First-principles data

We ran transition-state theory on optB88-vdW//r2SCAN+rVV10 on the reaction [CH2O]* + Mo(NtBu)2(NMe2)2 → NMe2* + [CH2O]Mo(NtBu)2(NMe2)* (Mo(NtBu)2(NMe2)2 = bis(tert-butylimido)bis(dimethylamido)molybdenum) at a full inhibitor layer of trimethoxy(propyl)silane (bound by Si(nPr)(OMe)3 → SiC5H13O2* + CH2O* + ½ H2; 2.0 per nm²), less one molecule per cell, on bare W(110) surface (1.48 nm² supercell, gas pressure 10 Pa) (remark: not checked against measurements; an unconfirmed saddle; the product can fall back, so it assumes a further step that takes 1 s; the reference layer relaxed to a lower form; with estimated vibrations) and found that its log10 of the net rate per site in s⁻¹ at 150 °C, ignoring competing reactions is 1.2, its log10 of the net rate per site in s⁻¹ at 250 °C, ignoring competing reactions is -1.3 and its log10 of the net rate per site in s⁻¹ at 350 °C, ignoring competing reactions is -4.2.
We ran r2SCAN+rVV10 on a surface Cl atom (bonded to Si; 1.1 Å below the adsorbate-free surface's top heavy atom) beside intact adsorbed 1,3-dimethylimidazol-2-ylidene on Si(100)-(2×1), with one Cl on each dimer atom (coverage 0.85 per nm²) (remark: a bond of the surface opens) and found that its bonded Cl–Si distance is 2.45 Å.
When the gas-phase dissociative ionization e⁻ + CoCp2 → CoCp + Cp⁺ + 2 e⁻ is calculated with PBE0-D3(BJ)//ωB97X-D3(BJ) (remark: not checked against measurements; a ground state's spin is unsure), the thermochemical reaction threshold ΔE(0 K) is 11.76 eV.
We ran RPBE on r2SCAN geometries on an extra Mg atom in amorphous W2N (relaxed from the largest voids, mean over sites) (remark: the same calculation in r2SCAN missed its lab check; a learned potential made the glass; the glass settled further at some sites; single hops understate the barrier to diffusion) and found that its lowest barrier for a single hop is 1.62 eV and its solution energy at the saddle point of the lowest-barrier hop, relative to bulk Mg is 1.58 eV.
We ran r²SCAN on interstitial oxygen (Oᵢ) diffusion in RhAl (Pm-3m, #221) (O surrounded by 3 Al and 2 Rh at the rate-determining saddle point for three-dimensional diffusion) and found that its minimum O-Al distance is 1.82 Å, its minimum O-Rh distance is 2.01 Å, its distance from O to the nearest ideal Rh lattice site is 1.54 Å and its jump length of O is 2.11 Å.
We ran RPBE//rev-vdW-DF2 on c-[CCHCH(O)CHCHCH]* + O* → c-[CCCH(O)CHCHCH]* + OH* on Ru(10-15) (remark: not checked against measurements) and found that its surface reaction energy ΔE, each adsorbate in its own cell is -0.02 eV.
We ran HSE06 on r2SCAN geometries on a Zn atom (bonded to 4 O; 3.35 Å from the defect) at an O vacancy holding two H (charge +2; as one H on metal and a hydroxyl; the missing O was bonded to 4 In; nearest metals In at 2.3 Å, In at 2.3 Å, In at 2.3 Å, In at 2.6 Å and Ga at 3.6 Å) in InGaZnO₄ in a low-density amorphous state at 5.53 g/cm³ (remark: such values missed their lab check; a learned potential made the glass) and found that its C_Q(⁶⁷Zn) is 24.5 MHz.
We ran LDA on wurtzite AlN co-doped with Zn (16.7% of cation sites) and Ti (16.7% of cation sites) ((0001) thin film under -2% biaxial strain, one quasirandom Al₃₂Zn₈Ti₈N₄₈ supercell) (remark: the same calculation in r2SCAN+rVV10 missed its lab check) and found that its high-frequency relative permittivity ε∞ perpendicular to c is 5.74 and its optical dielectric constant along the c-axis is 6.10.
When an arsenic vacancy complexed with the hydrogen interstitial in GaAs (charge +1, spin 1/2, about Cs symmetry, nucleus: Ga with 3 As at 2.46 to 2.48 Å and 1 H at 2.79 Å, with the most spin) is calculated with PBEsol on HSE06 geometries (remark: this charge is never the stable one), the atomic spin population (Voronoi partitioning) is 0.277 electrons.
We ran PBEsol ΔSCF on r2SCAN+rVV10 geometries on a surface O atom (bonded to 3 Ir, and to Hf of the adsorbate; 0.1 Å above the adsorbate-free surface's top heavy atom) beside intact adsorbed Hf(NMe2)4 on Ir(111), with a quarter layer of O in fcc hollows (2×2) (coverage 0.98 per nm²) (remark: its lab check passed, but had no case like this) and found that its Fermi-referenced O 1s XPS binding energy calibrated to a single measured peak is 530.75 eV.
When the aqueous-phase hydrolysis of the Ga-As linkage by H₃O⁺ in the Ga(OH)₂(H₂O)-AsH₂ cluster representing GaAs (explicit solvation by 3 extra waters, 1 molar etchant, hydrolytic mechanism) is calculated with PBE0-D3(BJ)/SMD//B3LYP-D4 (remark: this method missed its lab check; includes the metal's uptake of water; the metal may hold too few waters), the ΔGRC relative to isolated reactants (T = 25 °C) is -17.0 kJ mol⁻¹, the Gibbs free energy change from the isolated reactants to the first transition state, which involves hydrogen transfer, at 25 °C is 45.4 kJ mol⁻¹, the G_rel of the intermediate (bond retained, no new ligand but H₂O on the metal, T = 25 °C, isolated reactants as zero) is 7.0 kJ mol⁻¹ and the G(product complex) − G(separated reactants) at 25 °C is 3.9 kJ mol⁻¹.
We ran r²SCAN on the C54 TiSi2(001) / CsCl-type IrAl(110) junction (lowermost crystal listed first, lattice-matched at 5:8 surface cells with up to 1.2% strain, close-packed rows rotated in plane by 23° from the preceding crystal's, axes a, b, c in order of increasing length) (remark: an idealized interface) and found that its interlayer spacing (between the lower TiSi2 and the upper IrAl) is 2.16 Å, its minimum interatomic distance d_min(Si–Al) from the lower TiSi₂ slab to the upper IrAl slab is 2.59 Å, its minimum interatomic distance d_min(Si–Ir) from the lower TiSi₂ slab to the upper IrAl slab is 2.35 Å, its minimum interatomic distance d_min(Ti–Al) from the lower TiSi₂ slab to the upper IrAl slab is 2.52 Å and its minimum interatomic distance d_min(Ti–Ir) from the lower TiSi₂ slab to the upper IrAl slab is 2.99 Å.
When the activated complex in the gas-phase reaction between WCl₅ and HOSiH₂OSiH₂OH yielding W(OSiH₂OSiH₂OH)Cl₄ and HCl (doublet path; path: proton relay through the neighboring OH; second reactant: a molecular model of a pair of neighbouring silanols; surface modeled: silica) is calculated with ωB97X-D3(BJ), the imaginary frequency magnitude is 105 cm^-1, the q_Hirshfeld (first reactant fragment) is -0.28 e and the Nα − Nβ on the first reactant fragment is 0.99.
When the gas-phase reaction Al(CH3CH(CH2)CH3)F2 → Al(CH3CHCH2)F2 + CH3 is calculated with a collision-limit estimate on PBE0-D3(BJ) with Lindemann falloff (remark: not checked against measurements), the log k upper limit (base 10, k in s⁻¹) at 300 °C and 100 Pa N₂ is -10.1.
We ran r2SCAN+rVV10 on substitutional defect Mo_Te in an unsupported 2H-MoTe₂ sheet one monolayer thick (remark: such values missed their lab check) and found that its ε(1+/2+) − Ev is -0.50 eV, its Ec − ε(1+/2+) is 1.67 eV, its (+2/+1) charge transition level relative to the vacuum level is -5.58 eV, its ε(0/1+) − Ev is 0.15 eV, its Ec − ε(0/1+) is 1.03 eV and its (+1/0) charge transition level relative to the vacuum level is -4.93 eV.
When δ-Ni₂Al₃ (monocrystalline, zero surface specularity, mean over crystallographic orientations) is calculated with PBEsol + a Boltzmann size-effect model (remark: not checked against measurements; its bulk resistivity comes from a calculation that missed its lab check), the 295 K resistivity of a square nanowire, 5 nm × 5 nm cross-section is 33.7 μΩ·cm, the 295 K resistivity of a square nanowire, 10 nm × 10 nm cross-section is 19.6 μΩ·cm, the 295 K resistivity of a square nanowire, 20 nm × 20 nm cross-section is 12.4 μΩ·cm and the 295 K resistivity of a square nanowire, 50 nm × 50 nm cross-section is 7.98 μΩ·cm.